Computed values

Q: What does WC give for ScAl$_{6}$GaP$_{8}$ [P3m1, No. 156]?
A: The electron effective mass is 2.49 m_e.